Formula & Symmetry & Functional & Remark & Highest optical phonon frequency at Γ [cm-1] \\
\hline
VFeCoRh & Pmmm & PET-OMat-S (machine-learned potential) & without LO-TO splitting & 257 \\
LaVSe4 & I41/a & PET-OMAD-S (machine-learned potential) & without LO-TO splitting & 365 \\